First-principles data

Within HSE, a vacant O site near the interface of orthorhombic-phase HfO<sub>2</sub>(100) on amorphous SiO<sub>2</sub> (1.9 Å from interface 1 in a-SiO<sub>2</sub>, coordinated by 2 Si) (remark: one site in one model; shallow levels aren't counted; the defect moves or rebonds away from this site) is found to have a most stable charge state for E<sub>F</sub> at the valence band maximum of orthorhombic HfO<sub>2</sub> of 2 e and a lowest-energy charge state with the Fermi level at the conduction-band minimum of orthorhombic HfO<sub>2</sub> of 0.00 e.
The reaction Ge-Ge + H2O → Ge-OH + H-Ge of one molecule with one Ge-Ge bond in amorphous GeSe (at one 2.59 Å bond picked for a low transition state and for a low product, with the attacked Ge bonded to 2 Se and 1 Ge, and the leaving Ge to 3 Se and 1 Ge at angles of 107°, 116° and 122° to the bond) was studied in PBE0-D3(BJ) on r2SCAN+rVV10 geometries (remark: barely checked against measurements; a learned potential made the glass; probably about 0.2 eV too low, to judge by coupled cluster on molecules; the highest of 2 saddles), where its transition-state energy relative to the gas-phase molecule and pristine glass equals 0.45 eV and its ΔE‡ relative to the molecule's lowest minimum beside the bond equals 0.48 eV.
Within r2SCAN+rVV10, antimony cluster (n = 4) on a monolayer MoTe<sub>2</sub> support (not reacted with the substrate) (remark: this method missed its lab check) is found to have an energy difference between heaped or upright and flat-lying structures (former minus latter) of -1.58 eV.
The band of the C-C stretch of CH3 bonded to C (mixed with the rock of CH3 bonded to C; the higher in wavenumber of 2 such; 2 modes per cell) at the reacting site after the step N-H* + Hf(NEtMe)4 → N-Hf(NEtMe)3* + HNEtMe on AlN(10-10), with one NH2 on each top Al and one H on each top N (0.9 nm² cell) was studied in GGA-PBEsol (remark: not checked against measurements; the product may have lower forms), where its absolute IR intensity A per cell (E-field perpendicular to the surface) equals 0.4 km/mol.
Within r2SCAN+rVV10 with HSE06 band edges + a hydrogenic model with r2SCAN's band mass, an Au interstitial defect in paraguanajuatite (Bi<sub>2</sub>Se<sub>3</sub>) (under the most favourable growth conditions for the dopant, Δμ_Au = 0 eV relative to the elemental phase) (remark: a lower state may be missing; not checked against measurements) is found to have a ΔE<sub>f</sub>(q = 0) with the Fermi energy at the VBM of 1.25 eV.
Within rev-vdW-DF2, SiH<sub>2</sub>Cl adsorbed on the Co/Si-terminated (100) surface of CoSi at an acetylacetonate precoverage of 2.6 nm⁻² (1.56 nm² cell, acac: acetylacetonate) is found to have a net Bader charge of the adsorbate of 0.02 e, a ΔWF on adsorption of 0.14 eV and a harmonic ν<sub>max</sub> of the adsorbate of 2147 cm-1.
Within rev-vdW-DF2//r2SCAN+rVV10, SiMe3Cl adsorbed on hydroxylated monoclinic ZrO2(-111), with 2.3 terminal OH, 2.3 bridging OH and 2.3 H2O per nm² (coverage 0.75 per nm², reacted: split into SiC3H9 (on O) and Cl (on Zr), 1 Si-Cl bond opened) (remark: not checked against measurements; other products may be lower) is found to have a reaction energy for chemisorption from the gas, with reaction at the surface (negative = exothermic) of -1.22 eV.
Within HSE, a Si atom (bonded to 3 Si at 2.35 to 2.37 Å and 1 Ge at 2.40 Å; 2.4 Å from the defect's centre; 7.6 Å into the Si0.75Ge0.25 from the other interface) at interstitial H (charge -1; 7.7 Å into the Si0.75Ge0.25 from the interface) in a stack of pseudomorphic Si on Si0.75Ge0.25(001) (remark: one small model of the interface) is found to have an IAO partial charge on Si in the ground state of 0.05 e.
Within harmonic transition-state theory on r2SCAN+rVV10//rev-vdW-DF2, H<sub>2</sub>O* ⟶ OH* + H* on a 15.8 nm⁻² Si-precovered, Si-terminated PtSi(011) surface (b < a < c) (surface cell area 1.58 nm²) (remark: the same calculation in rev-vdW-DF2 missed its lab check on clean surfaces' barriers; the surface itself rearranges; the layer rearranges into a lower form than its reference; an adsorbed state may be short-lived; the search may have missed a lower arrangement of the layer) is found to have a lg(k<sub>rev</sub>/s⁻¹) at 300 °C, site-normalised, unit coverages of -2.8.
A Bi atom occupying an Al lattice site in α-Al<sub>2</sub>O<sub>3</sub> (net magnetization 1 μB (q = +1), 0 μB (q = 0)) was studied in HISS (remark: such values missed their lab check), where its Franck–Condon energy E<sub>FC</sub> in final charge state +1, from the ground-state geometry of initial charge state 0 equals 1.25 eV, its dimensionless Huang–Rhys coupling constant S for the defect relaxing in charge state +1 from its charge 0 geometry equals 25, its effective phonon energy at charge +1, +1/0 configuration coordinate equals 39 meV, its Franck–Condon energy E<sub>FC</sub> in final charge state 0, from the ground-state geometry of initial charge state +1 equals 1.37 eV, its dimensionless Huang–Rhys coupling constant S for the defect relaxing in charge state 0 from its charge +1 geometry equals 28 and its effective phonon energy at charge 0, +1/0 configuration coordinate equals 40 meV.
Within HSE06 ΔSCF on r2SCAN+rVV10 geometries, a C atom (in C9H17N2Zr; bonded to H, 2 C and Zr; one of 5 alike) of the adsorbed product of the step Ge-H* + ZrCp(NMe2)3 → Ge-Zr(C5H5)(NMe2)2* + HNMe2 on germanium (100) surface in the 2×1 reconstruction with one hydrogen atom bonded to each dimer atom (θ = 0.78 nm⁻²) (remark: not checked against measurements; the product may have lower forms) is found to have a C 1s BE shift referenced to C bonded to H, 2 C and Zr in gas-phase ZrCp(NMe2)3 of -0.20 eV.
Within GGA-PBEsol, the band of the Si-O stretch of OH bonded to Si (mixed with the motion of the slab's own bonds; 2 modes per cell) at the reacting site after the step O-MoCl4* + SiH4 → O-MoHCl3* + SiH3Cl (earlier: MoCl5 binds at O-H and loses Cl as HCl) on hydroxylated α-cristobalite SiO<sub>2</sub>(101) (single silanols, 4.9 OH/nm²) (cell area 1.6 nm²) (remark: such values missed their lab check in r2SCAN+rVV10; the product may have lower forms) is found to have an intensity-weighted band centre (harmonic) of 937 cm-1.
A pair made of a Mg atom occupying an Al lattice site and a H interstitial defect in rhombohedral perovskite LaAlO<sub>3</sub> (minimum-energy configuration at every charge state) was studied in HSE (remark: rough, as the host's stress is far from linear; it may have changed its form; not checked against measurements), where its ΔE<sub>form</sub> (+1% strain, uniaxial stress ∥ [100], q = -2, E<sub>F</sub> at VBM, most stable orientation) equals -255 meV.
Within r²SCAN, an O atom (bonded to 2 In and 2 Ga; 2.34 Å from the defect) at an O vacancy holding one H (charge -1; as H on metal; the missing O was bonded to 1 In, 2 Ga and 1 Zn; nearest metals Ga at 1.8 Å, In at 1.9 Å, Ga at 2.3 Å, Zn at 2.3 Å and Ga at 3.5 Å) in amorphous In-Ga-Zn-O (In:Ga:Zn = 3:2:1) (remark: not checked against measurements; a learned potential made the glass; metals trap two of the electrons, and in HSE06 such forms are almost never as stable as charge +1; without the cell's charged background, about 0.2 eV higher per unit of positive charge; with the core hole its sign may differ) is found to have an O 1s binding energy shift in the initial-state approximation, relative to the O mean in the pristine film of 0.74 eV and a defect-induced initial-state shift in the O 1s binding energy of the same atom of 0.12 eV.
gaseous Co(CO)2(NO)(thf) (name: dicarbonyl(nitrosyl)(tetrahydrofuran)cobalt) was studied in ωB97M-V//ωB97X-D3(BJ) (remark: not checked against measurements; spin-contaminated), where its vertical IE equals 7.10 eV, its adiabatic ionization energy equals 6.39 eV, its AEA to a weakly bound anionic complex of fragments equals 1.13 eV and its E(neutral) − E(anion) at the optimised anion geometry (weakly bound fragments) equals 2.18 eV.
Within harmonic transition-state theory on r2SCAN+rVV10//rev-vdW-DF2, the dissociation of SiBr<sub>2</sub>Cl<sub>2</sub>* into SiBrCl<sub>2</sub>* and Br* on the Si-terminated HfSi(210) surface (lattice parameters b < c < a) (remark: the same calculation in rev-vdW-DF2 missed its lab check on barriers) is found to have a log10 of the rate constant of the forward reaction in s⁻¹ at 200 °C of 9.9, a log10 of the rate constant of the forward reaction in s⁻¹ at 300 °C of 10.4, a log10 of the rate constant of the forward reaction in s⁻¹ at 400 °C of 10.8, a lg(k<sub>rev</sub>/s⁻¹) at 300 °C, site-normalised, unit coverages of -9.8 and a log₁₀ of the surface reaction probability per collision from the gas phase at 300 °C of -0.1.
An O atom (bonded to 4 In; 3.06 Å from the defect) at interstitial H (charge -1; as a hydroxyl; nearest metals In at 2.5 Å, In at 2.6 Å, In at 2.8 Å, In at 2.9 Å and In at 3.3 Å) in indium zinc oxide (amorphous, 1 In per 2 Zn) was studied in LAK on r2SCAN geometries (remark: such values missed their lab check; a learned potential made the glass; metals trap two of the electrons, and in HSE06 such forms are almost never as stable as charge +1; includes a lasting rearrangement of the glass), where its nuclear quadrupole coupling constant C_Q of ¹⁷O equals -2.30 MHz.
Within HSE, a Si vacancy with added 2 H near the interface of pseudomorphic Si0.5Ge0.5 on Si(001) (d<sub>int</sub> = 3.4 Å (in Si, from interface #1)) (remark: one site in one model) is found to have a total spin magnetic moment (q = -2) of 0.00 μ_B.
An O atom (bonded to 3 In; 3.16 Å from the defect) at an O vacancy holding one H (charge +1; as H on metal; the missing O was bonded to 3 In; nearest metals In at 1.9 Å, In at 2.0 Å, In at 2.1 Å, Zn at 3.5 Å and In at 3.5 Å) in indium zinc oxide (amorphous, 5 In per 1 Zn) was studied in HSE06 on r2SCAN geometries (remark: such values missed their lab check; a learned potential made the glass), where its nuclear quadrupole coupling constant C_Q of ¹⁷O equals 6.03 MHz.
An O atom (bonded to 1 In, 1 Ga and 2 Zn; 3.84 Å from the defect) at interstitial H (charge +1; as a hydroxyl; nearest metals In at 2.5 Å, In at 2.7 Å, In at 2.8 Å, Zn at 2.9 Å and Zn at 3.1 Å) in amorphous In-Ga-Zn-O (In:Ga:Zn = 2:1:3) was studied in r²SCAN (remark: not checked against measurements; a learned potential made the glass; without the cell's charged background, about 0.2 eV higher per unit of positive charge; with the core hole its sign may differ), where its O 1s binding energy shift in the initial-state approximation, relative to the O mean in the pristine film equals 0.76 eV and its defect-induced initial-state shift in the O 1s binding energy of the same atom equals 0.09 eV.
gaseous IrO4 (name: iridium tetroxide) was studied in binary-encounter-Bethe (BEB) theory on Hartree-Fock orbitals with an ωB97M-V threshold (remark: not checked against measurements; its ionization threshold is unsure), where its electron-impact ionisation rate coefficient for Maxwellian electrons at kT = 2 eV equals 4.5e-17 m³/s and its electron-impact ionisation rate coefficient for Maxwellian electrons at kT = 3 eV equals 5.5e-16 m³/s.
A Zn atom (bonded to 4 O; 3.22 Å from the defect) at interstitial H (charge +1; as a hydroxyl; nearest metals Zn at 2.4 Å, Zn at 2.4 Å, Zn at 2.5 Å, In at 2.8 Å and Ga at 2.8 Å) in amorphous In-Ga-Zn oxide (In:Ga:Zn = 1:3:6) was studied in HSE06 on r2SCAN geometries (remark: such values missed their lab check; a learned potential made the glass; includes a lasting rearrangement of the glass), where its ⁶⁷Zn quadrupole coupling C_Q (eQV_zz/h) equals -23.2 MHz.
Within r²SCAN, an O atom (bonded to 3 Ga; 3.48 Å from the defect) at interstitial H (charge -1; as H on metal; nearest metals Ga at 1.6 Å, Zn at 1.8 Å, Ga at 2.8 Å, Ga at 2.9 Å and Ga at 3.0 Å) in amorphous In-Ga-Zn-O (In:Ga:Zn = 1:4:1) (remark: not checked against measurements; a learned potential made the glass; usually not the lowest form at this charge; without the cell's charged background, about 0.2 eV higher per unit of positive charge; with the core hole its sign may differ) is found to have an O 1s binding energy shift in the initial-state approximation, relative to the O mean in the pristine film of -0.32 eV and a defect-induced initial-state shift in the O 1s binding energy of the same atom of 0.01 eV.
A Ce atom occupying a Ge lattice site in cristobalite-like GeSe<sub>2</sub> in I-42d was studied in r2SCAN+rVV10 (remark: this charge state isn't settled), where its d<sub>NN</sub>(Ce–Se) at q = +2 equals 2.72 Å, its off-center distance of the Ce dopant, charge state +2 equals 2.02 Å, its d<sub>NN</sub>(Ce–Se) at q = 0 equals 2.73 Å, its off-center distance of the Ce dopant, charge state 0 equals 1.03 Å, its d<sub>NN</sub>(Ce–Se) at q = -1 equals 2.78 Å and its off-center distance of the Ce dopant, charge state -1 equals 1.15 Å.
a single N<sub>2</sub> molecule in an interstitial position in amorphous 1:3 In-Zn oxide (mean over sites beside voids) was studied in HSE06 + transition-state theory with r2SCAN prefactors (remark: a learned potential made the glass; not checked against measurements; a lower hop is often missed; one hop doesn't show how mobile it is), where its decimal logarithm of the lowest-barrier N<sub>2</sub> hopping rate per second at 100 °C, charge 0 equals -6.7, its decimal logarithm of the lowest-barrier N<sub>2</sub> hopping rate per second at 250 °C, charge 0 equals -1.1 and its decimal logarithm of the lowest-barrier N<sub>2</sub> hopping rate per second at 400 °C, charge 0 equals 2.1.
Within HSE06 on r2SCAN geometries, an O atom (bonded to 1 In and 2 Ga; 2.63 Å from the defect) at interstitial H (charge +1; as a hydroxyl; nearest metals Ga at 2.4 Å, Zn at 2.5 Å, Ga at 3.2 Å, Ga at 3.3 Å and In at 3.4 Å) in amorphous InGaZnO<sub>4</sub> generated with a cooling rate of 270 K/ps (remark: such values missed their lab check; a learned potential made the glass) is found to have a nuclear quadrupole coupling constant C_Q of ¹⁷O of 4.89 MHz.
Within r²SCAN, an O atom (bonded to 3 In; 3.07 Å from the defect) at interstitial H (charge -1; as H on metal; nearest metals Zn at 1.9 Å, Ga at 2.0 Å, In at 2.1 Å, In at 3.1 Å and In at 3.1 Å) in amorphous In-Ga-Zn-O (In:Ga:Zn = 10:1:1) (remark: not checked against measurements; a learned potential made the glass; usually not the lowest form at this charge; without the cell's charged background, about 0.2 eV higher per unit of positive charge; with the core hole its sign may differ) is found to have an O 1s binding energy shift in the initial-state approximation, relative to the O mean in the pristine film of -0.29 eV and a defect-induced initial-state shift in the O 1s binding energy of the same atom of 0.01 eV.
Within B3LYP-D4/C-PCM, the first transition state (TS1) along the pathway by which HF breaks the In–As bond of In(OH)<sub>2</sub>(H<sub>2</sub>O)-AsH<sub>2</sub> (a cluster representing InAs) in water (1 further explicit water, etchant at 1 mol/L, a path on which the metal first binds the new group; at this point: In-F forms and H transfer) is found to have an indium–arsenic separation along the bond to the leaving group of 2.577 Å, a magnitude of the unstable-mode frequency of 109 cm-1, a forming In–F bond distance of 2.834 Å and a bond angle between the attacking and departing groups of 93 deg.
a Si dangling bond (backed by three N) with added F near the interface of Si3N4 on the polar faces of GaN (1.0 Å into the amorphous Si3N4 from interface 2, the N face, (000-1), of GaN against Si3N4) was studied in HISS (remark: one site in one model; the site was built around H, so may be tight; a lower structure may be missing; not checked against measurements), where its F binding energy at fixed charge state q = 0 (free-atom reference, positive = bound) equals 6.79 eV, its binding energy relative to an isolated F atom (positive if bound) with the Fermi level at the valence band maximum of GaN equals 4.86 eV, its fluorine binding energy referenced to the isolated atom (Fermi energy at the center of the GaN bandgap, positive if favorable) equals 5.45 eV and its F binding energy E<sub>b</sub> (free-atom reference, positive if bound, E<sub>F</sub> at the GaN CBM) equals 6.52 eV.
A Ga atom (bonded to 3 O at 1.83 to 1.84 Å and 1 N at 1.87 Å; bonded to the added N; 6.8 Å into the amorphous InGa3Zn2O8 from the interface) at N on O's site with added H (charge 0; 4.9 Å into the amorphous InGa3Zn2O8 from the interface) in a stack of amorphous HfO2 on amorphous InGa3Zn2O8 was studied in HSE06 ΔSCF (remark: atoms' shifts narrowly missed their lab check; one small model of the interface; includes a wider rearrangement of the stack), where its ΔBE(Ga 2p) vs. the interior mean of defect-free amorphous InGa<sub>3</sub>Zn<sub>2</sub>O<sub>8</sub> equals -0.72 eV.
Within r²SCAN, the tetragonal (P42/nmc) phase of Hf<sub>0.25</sub>Zr<sub>0.75</sub>O<sub>2</sub> doped with La on 6.25% of cation sites, with 1.56% of the O sites vacant for charge compensation (no applied stress, one SQS realization with cell contents Zr<sub>23</sub>Hf<sub>7</sub>La<sub>2</sub>O<sub>63</sub>) (remark: the same calculation in r2SCAN+rVV10 missed its lab check; the tetragonal cell is distorted, and is tetragonal only on average) is found to have an average low-frequency dielectric constant at constant strain of 55.8, a smallest principal value of ε<sub>r</sub>^S (static) of 21.1, an intermediate principal value of the clamped static dielectric tensor of 57.9 and an ε<sub>max</sub>^S (static, largest principal value) of 88.3.
the reaction SiHCl3* → SiHCl2* + Cl* on Ni/Si-terminated NiSi(111) precovered with 1.3 iPr-amd per nm² (1.54 nm² cell, iPr-amd: N,N'-diisopropylacetamidinate) was studied in rev-vdW-DF2 (remark: a lower path, on which other bonds change too, may exist), where its Si-Cl bond length in the transition state (breaking bond) equals 2.50 Å, its magnitude of the imaginary frequency at the transition state in the rigid-slab approximation equals 167 cm-1, its Bader charge on the adsorbate in the transition state (net) equals -0.57 e and its ZPE(TS) − ZPE(reactant state) equals -0.10 eV.